Computed values

We ran HSE06 on vanadium substituting for Ti in anatase (TiO2) (charge +2, spin 1/2, about C1 symmetry, nucleus: Ti with 6 O at 1.88 to 2.23 Å, 2.23 Å from the atom with the most spin) (remark: hardly checked against measurements for such a metal; a lower, rearranged state exists) and found that its ⁴⁷Ti isotropic hyperfine coupling constant is 2.08 MHz and its ⁴⁷Ti anisotropic hyperfine coupling b (A∥ = a + 2b) is 0.07 MHz.

When a Ga atom (bonded to 4 O; 3.89 Å from the defect) at interstitial H (charge +1; as a hydroxyl; nearest metals Zn at 2.4 Å, Zn at 2.5 Å, Ga at 2.6 Å, Zn at 2.7 Å and Ga at 3.4 Å) in amorphous Ga-Zn-O with Ga:Zn = 1:2 is calculated with r²SCAN (remark: not checked against measurements; a learned potential made the glass; includes a lasting rearrangement of the glass; without the cell's charged background, about 0.2 eV higher per unit of positive charge; with the core hole its sign may differ), the initial-state chemical shift of the Ga 1s binding energy from its mean in the defect-free film is -0.39 eV and the ΔE_B(Ga 1s, initial state) with respect to the same site in the defect-free cell is -0.02 eV.

When an F atom (bonded to Al of the surface) of intact adsorbed SF4 on pristine α-Al2O3(0001) (adsorption density 0.73 nm⁻²) is calculated with r²SCAN on r²SCAN+rVV10 geometries (remark: partly dissociated, with a bond stretched by over 18%; at best metastable, as a reacted form is lower), the net Bader charge of the fluorine atom in the ground state is -0.72 e.

When the reaction Sc(N(CH3)2)3* → Sc(CH3NCH2)(N(CH3)2)2* + H* on Al/Sc-terminated Al3Sc(111) precovered with 15.3 Al per nm² (2.03 nm² surface supercell) is calculated with harmonic transition-state theory on RPBE//rev-vdW-DF2 (remark: the barrier may be far too high, as the path may not begin at the reactant's lowest pose; the surface itself rearranges; only an estimate, as no saddle converged; may be too fast, as any rise to the separated fragments isn't counted), the log10 of the probability of reaction per surface impingement from the gas at 300 °C is 0.0.

We ran r²SCAN+rVV10 on an unsupported 8-cation-layer ZrO2 (011) slab cleaved from the centrosymmetric orthorhombic Pbcn phase (indexed with a = 5.0 Å, b = 5.6 Å, c = 5.2 Å, no adsorbates) (remark: not checked against measurements; the Pbcn crystal isn't quite a minimum; it may have no barrier to the lower form; only metastable) and found that its cation sublattice layer spacing L1–L2 (L1 at the surface, both faces averaged) is 1.832 Å and its cation sublattice layer spacing L2–L3 (L1 at the surface, both faces averaged) is 1.655 Å.

We ran transition-state theory on r²SCAN+rVV10 on the etch step *RuOCl2 + *Cl → RuOCl3(g) (the Ru is an adatom, and takes Cl from the terrace) on Ru(10-10) with a terrace Cl coverage of 1.1 nm⁻² (surface unit cell of 0.92 nm²) (remark: not checked against measurements; r2SCAN+rVV10's magnetism here may be an artefact; the products lie above the transition state) and found that its log10 of the rate constant for crossing the barrier (in s⁻¹) at 25 °C is 3.2, its log10 of the rate constant for crossing the barrier (in s⁻¹) at 250 °C is 7.3 and its log10 of the rate constant for crossing the barrier (in s⁻¹) at 600 °C is 9.5.

When the C-F pair, with C interstitial and F substituting off-center for Ir, in cubic Ir (space group Fm-3m, #225) (108-site supercell, C–F distance 3.89 Å, no shared host neighbors, C coordinated by 6 Ir and F by 3 Ir) is calculated with PBEsol on rescaled r²SCAN geometries (remark: not checked against measurements; may include binding to the vacancy beside F; the interaction reaches far, so further shells and periodic images may matter), the E_b (positive if bound) is 0.427 eV.

When the band of the in-plane vibration of H bonded to three Mo (the lower in wavenumber of 2 such; one mode per cell) at the reacting site after the step NH3 → NH2* + H* (NH3 dissociates at a bond to H) on θ_O = 0.5 ML on Mo(110), threefold hollow sites, (2×1) (1.1 nm² supercell) is calculated with rev-vdW-DF2 (remark: not checked against measurements; the product may have lower forms), the absolute IR intensity A per cell (E-field perpendicular to the surface) is 0.1 km/mol.

We ran r²SCAN-D4/SMD//B3LYP-D4 with no outer waters and a literature proton hydration energy on the aqueous half-reaction [Cu(H3SiO4)2(H2O)4] + e⁻ ⇌ [Cu(H3SiO4)2]⁻ + 4 H2O (ligand, in any protonation state: silicate) (remark: the same calculation in ωB97M-V/SMD missed its lab check; the method's mean absolute error on like measurements is 0.26 V) and found that its standard potential E° vs. SHE is 0.29 V.

When an O vacancy with added 2 H near the interface of SiO2 on Si(001) (model 3) (a-SiO2 side of interface 1, d = 1.8 Å) is calculated with HSE06 (remark: one site in one model; the passivant doesn't stay bonded at the defect), the integrated spin density in charge state +2 is 0.00 μB.

We ran optB86b-vdW on WSSe bilayer on the AbA BcB-to-AbA CaC sliding path, upper layer S-W-Se and lower layer Se-W-S (bottom to top) (P_⊥ = 8 GPa, sites bottom → top, anions uppercase) (remark: the same calculation in r2SCAN+rVV10 missed its lab check; sensitive to the choice of valence shells) and found that its shear domain wall width (Frenkel-Kontorova model) is 2.13 nm.

We ran r²SCAN on HSE06 geometries on a pair made of Cl substituting for O and Li substituting for Ga in monoclinic Ga2O3 (charge 0, spin 1/2, on the Ga site with 4 O at a mean 1.84 Å and the O site with 3 Ga at a mean 1.91 Å, about C1 symmetry, nucleus: Ga with 4 O at 1.83 to 1.86 Å, 3.28 Å from the atom with the most spin) and found that its site spin magnetisation (Voronoi-cell integration) is -0.002 electrons.

We ran r²SCAN on Si substituting for N in hexagonal VN (space group P-6m2, #187) (remark: not checked against measurements) and found that its solution energy of Si relative to bulk Si and N2 is 7.02 eV.

In the lab, TiB2 (P6/mmm) shows a work function of 3.95 eV (probably effective work function, thermionic emission). When hexagonal TiB2 (10-10) (space group P6/mmm, #191) (AlB2-type structure, 15.7 Å thick slab, stepped surface, 3.02 × 6.45 Å surface cell) is calculated with r²SCAN (remark: r2SCAN probably overstates the clean faces' magnetism), the work function φ is 3.5 eV.

When the aqueous cleavage of the Si-Ge bond of Si(OH)3-Ge(GeH3)3 (a cluster model of SiGe) by F⁻ (3 further explicit waters, etchant at 1 mol/L, associative path) is calculated with B3LYP-D4/C-PCM (remark: this method missed its lab check; ωB97M-V's barriers for Ge and SiGe are far above those from measured etch rates), the Gibbs free energy increase at 25 °C between the two points that define the ωB97M-V barrier is 52.8 kJ mol⁻¹.

When a pair made of F substituting for O and Zn substituting for Sn in rutile SnO2 (space group P42/mnm, #136) (charge 0, spin 1/2, about Cs symmetry, nucleus: Sn with 6 O at 2.01 to 2.08 Å, 4.71 Å from the atom with the most spin) is calculated with HSE06, the site spin magnetisation (Voronoi-cell integration) is 0.000 electrons.

When the reaction Rh(EtCp)(cod)* + O* → Rh(cyclo[C(CHCH3)CHCHCHCH])(cod)* + OH* on Rh(111) precovered with 7.6 O per nm² (1.57 nm² cell, cod: 1,5-cyclooctadiene) is calculated with RPBE//rev-vdW-DF2 (remark: includes a transfer of charge that depends on the cell, and is probably overstated; the layer has a lower arrangement that the search missed; the search may have missed a lower arrangement of the layer; a lower minimum lies just before the saddle), the transition-state energy relative to the separately adsorbed reactants is 0.97 eV.

When Ni substituting for Zn in cubic ZnS (μ_tot(q = 0) = 2 μB, μ_tot(q = -1) = 1 μB) is calculated with r²SCAN (remark: such values missed their lab check), the structural relaxation energy of the q = 0 state from the atomic positions of the q = -1 state is 0.25 eV, the S_HR in charge state 0, from the geometry of charge state -1 is 11, the effective vibrational energy ħΩ of the charge 0 state along the 0/-1 configuration coordinate is 19 meV, the structural relaxation energy of the q = -1 state from the atomic positions of the q = 0 state is 0.24 eV, the S_HR in charge state -1, from the geometry of charge state 0 is 10 and the effective vibrational energy ħΩ of the charge -1 state along the 0/-1 configuration coordinate is 19 meV.

We ran HSE06 ΔSCF on r²SCAN geometries on a pair made of S substituting for O and Zr substituting for Si in α-quartz SiO2 (charge +2, atom: S with 1 O at 1.78 Å, 1 Si at 2.15 Å and 1 Zr at 3.02 Å, part of the defect) (remark: such values missed their lab check, which had only other elements) and found that its S 2p core-level shift with respect to S_O in the 0 charge state is 3.79 eV.

We ran r²SCAN on a Zn atom (neighbours O at 1.94, 1.95, 2.05 and 2.39 Å; H at 1.67 Å; nearest metal Zn at 2.93 Å; 1.67 Å from the defect) at interstitial H (charge -1; as H on metal; nearest metals Zn at 1.7 Å, Ga at 2.0 Å, In at 2.2 Å, In at 2.3 Å and Zn at 2.9 Å) in amorphous phase of In-Ga-Zn-O with 2:3:1 cation stoichiometry (remark: such values missed their lab check; a learned potential made the glass; usually not the lowest form at this charge; the sign means little, as η is near 1) and found that its ⁶⁷Zn quadrupole coupling constant (C_Q) is 14.7 MHz and its EFG asymmetry parameter η is 0.92.

When the reaction of RhCl3 with HBr to form RhBrCl2 and HCl in the gas phase is calculated with ωB97X-D3(BJ) (remark: a ground state's spin is unsure), the activation entropy ΔS‡ at 298 K and 1 bar for the singlet pathway from isolated reactants is -144.2 J/(mol K) and the ZPE contribution to ΔH‡ relative to the separated reactants on the singlet surface is 2.3 kJ mol⁻¹.

We ran PBEsol on r²SCAN geometries on an extra Be atom in amorphous TiB2 (relaxed from the largest voids, mean over sites) (remark: the same calculation in r2SCAN missed its lab check; a learned potential made the glass; the glass settled further at some sites; other atoms move most in some hops; single hops understate the barrier to diffusion) and found that its minimum single-hop barrier is 0.81 eV and its solution energy at the saddle point of the lowest-barrier hop, relative to bulk Be is 0.61 eV.

When the ligand transfer F* + AlCl3 → Cl* + AlFCl2, which hands Cl to a top Mg atom (originally bonded to 5 F) on (110) surface of MgF2 (surface unit cell of 1.58 nm²) is calculated with r²SCAN+rVV10, the zero-point correction to the adsorption energy before reaction is 0.04 eV.

We ran r²SCAN+rVV10 on rescaled rev-vdW-DF2 geometries on Mg in place of one Ta atom 0.9 Å below the N-terminated ε-TaN(10-11) surface (remark: the same calculation in rev-vdW-DF2 missed its lab check on pure metals) and found that its E_f(Mg_Ta) with respect to solid Mg and Ta is 0.87 eV and its segregation energy E_seg with respect to the same type of site at a depth of 3.3 Å (negative if this site is favoured) is -1.17 eV.

When a pair made of Sc substituting for Si and O in an interstitial position in 4H-SiC (space group P63mc, #186) (4H polytype, charge 0, spin 1/2, on the quasi-cubic site of Si, about Cs symmetry, nucleus: Sc with 1 O at 2.03 Å and 5 C at 2.08 to 2.77 Å, part of the defect, 2.42 Å from the atom with the most spin) is calculated with PBEsol on HSE06 geometries, the site spin magnetisation (Voronoi-cell integration) is 0.086 electrons.

We ran HSE06 on B on Al's site next to Y on Al's site in wurtzite AlN (space group P63mc) (charge -1, spin 1/2, about Cs symmetry, nucleus: Y with 5 N at 2.16 to 2.62 Å, part of the defect, 3.17 Å from the atom with the most spin) (remark: the isotropic part lacks core polarization) and found that its smallest-magnitude principal component of A(⁸⁹Y) is -16.6 MHz, its intermediate-magnitude principal component of A(⁸⁹Y) is -17.0 MHz and its largest-magnitude principal value of the ⁸⁹Y hyperfine tensor is -18.9 MHz.

We ran rev-vdW-DF2//r²SCAN+rVV10 on the reaction Zn(C2H5)2(g) + H* → ZnC2H5* + C2H6(g) (exchange with a surface group; the molecule's C atom bonds to the surface group's H atom, and the rest of the molecule stays on the surface) at a surface In atom on hydrogen-terminated InN(0001) surface (75% H coverage of the top-layer atoms, lateral cell area 1.30 nm²) (remark: not checked against measurements) and found that its E_ads before reaction (negative = bound) is -0.89 eV and its net reaction energy including product desorption, from separated reactants to separated products is -1.42 eV.

When GaN with dual cation substitution by Zn (12.5%) and Ge (12.5%) in the layered-hexagonal (h-BN-type) phase, layers held planar (zero external stress, random alloy modelled by one Ga36Zn6Ge6N48 SQS) is calculated with r²SCAN (remark: not checked against measurements), the lattice parameter a is 3.306 Å and the lattice parameter c is 4.738 Å.

We ran HSE06 on r²SCAN geometries on an O atom (bonded to 2 In and 2 Zn at 1.93 to 2.24 Å) in amorphous In-Zn-O with In:Zn = 1:3 (non-defective cell, melt-quench realization 6) (remark: such values missed their lab check; a learned potential made the glass) and found that its ¹⁷O QCC (C_Q) is 1.13 MHz.

We ran rev-vdW-DF2//r²SCAN+rVV10 on the etch step (*GeH)(*Si)2Si(OH) + HCl(g) → (*GeH)(*Si)2SiCl + H2O(g) (HCl replacing OH) on Si0.5Ge0.5(100), with OH on each dimer's Si and H on its Ge, on alternate sides of the row (at the Si that starts bonded to O at 1.66, Si at 2.35, Si at 2.36 and Ge at 2.47 Å, whose 1.66 Å bond breaks, 1.22 nm² cell) (remark: not checked against measurements; one random arrangement of the alloy) and found that its adsorption energy E_ads before reaction (negative = exothermic) is -0.45 eV, its reaction energy ΔE_r (free reactants → free products) is -0.26 eV, its reaction energy ΔE_r (free reactants to adsorbed products, desorption excluded) is -0.64 eV and its E_des of the gaseous product is 0.38 eV.

When W bicrystal (bcc) with O interstitial at its asymmetric Σ27 (1 -4 1)/(-11 -4 5) boundary, 35.4° (MLIP stability rank 63/88 (rank 1 most stable), solute coverage 0.78 atoms/nm²) is calculated with RPBE (remark: not checked against measurements), the ΔE_seg (reference: solute at its most stable site in bulk W, negative = favourable) is -0.83 eV.

When B hopping between interstitial positions in trigonal V2N (space group P-31m, #162) ((001) in-plane diffusion, highest-lying saddle configuration, boron neighboured by 6 V) is calculated with r²SCAN, the lower B vibrational frequency ħω normal to the jump path in a rigid host lattice is 69 meV and the higher B vibrational frequency ħω normal to the jump path in a rigid host lattice is 123 meV.